Formula	Space group	Method	Remark	E_form [eV/atom]
Y2Sb	P4/nmm	r2SCAN meta-GGA	-	-0.99
Nb2RhCo2	P4/mbm	BEEF-vdW	doubtful: it includes the strain energy of another functional's geometry	-0.24
ordered Hf0.5Ti0.5V5	C2/m	AM05	doubtful: it includes the strain energy of another functional's geometry	0.08
IrRhSn	Pnma	SCAN	doubtful: it includes the strain energy of another functional's geometry	-0.12
BaSr2Fe2Si4O14	C2	DFT (PBEsol)	-	-2.66
La4MgIn3	R-3m	DFT (PBEsol)	-	-0.43
SnPt2S2Se4	C2/m	r2SCAN+D3(BJ)	-	-0.51
ScNi2Sb	P63/mmc	PET-OMat-S (machine-learned potential)	-	-0.58
Nb2MoWO10	P-4m2	DFT (PBEsol)	-	-2.34
C49 HfGe2	-	HSE06 hybrid DFT	doubtful: it includes the strain energy of another functional's geometry	-0.51
FeGeOSe	Pca2_1	vdW-DF-cx	not the ground state; doubtful: it includes the strain energy of another functional's geometry	-0.57
Hg2SiGeO6	R-3	MACE-MPA-0 (machine-learned potential)	-	-1.29
BiF2Cl	Cmcm	vdW-DF3-opt1	doubtful: it includes the strain energy of another functional's geometry	-2.08
CuTi2Si2	C2/m	PET-OMat-S (machine-learned potential)	-	-0.61
Ag5Al	P-3m1	PET-OMat-S (machine-learned potential)	-	-0.02
ordered ScSn2.5Ge0.5	Amm2	DFT-LDA	doubtful: it includes the strain energy of another functional's geometry	-0.31
K2PbSnGeSe4	Cm	DFT (PBEsol)	-	-0.67
Na2LiPSe4	I-4	PET-OMAD-S+D3(BJ) (machine-learned potential)	-	-0.73
Hf5W	Cmmm	DFT-LDA	-	0.07
CoNi3Pt4Se16	P1	DFT (PBEsol)	doubtful: it includes the strain energy of another functional's geometry	-0.33
WTi2SiC4	Pm	r2SCAN meta-GGA	-	-0.08
CsPbAs	R3m	HSE06 hybrid DFT	-	-0.39
Ti4C2AsP	P-6m2	HSE06 hybrid DFT	doubtful: it includes the strain energy of another functional's geometry	-1.10
Hf2Ni	I4/mcm	HSE06 hybrid DFT	doubtful: it includes the strain energy of another functional's geometry	-0.27
CaCo2Sb2	I4/mmm	DFT (PBEsol)	-	-0.35
MnIr4	I4/m	SevenNet-l3i5 (machine-learned potential)	not the ground state	-0.13
FeCoNi3	P3m1	DFT-LDA	doubtful: it includes the strain energy of another functional's geometry	0.02
Cs2CdPbO4	P2/m	BLYP	doubtful: it includes the strain energy of another functional's geometry	-1.04
Sc4GeAs2Se	P2/m	HSE06 hybrid DFT	doubtful: it includes the strain energy of another functional's geometry	-1.51
CrMoCN	P-3m1	r2SCAN+rVV10	doubtful: it includes the strain energy of another functional's geometry	-0.29
Sr2SbBr	I4_1/amd	r2SCAN meta-GGA	-	-1.78
KNa2P	Pmmn	r2SCAN+D3(BJ)	-	-0.44